Ca2(O2)F2 (C2/m), (001) surface plane, terminated by F over Ca, from the bulk band edges by hybrid DFT (HSE06) -> CBM depth below vacuum 0.60 eV
NbRh (Pmma), (001) surface plane, terminated by Rh over 2 Nb by DFT (r2SCAN) -> E_surf 2.41 J/m2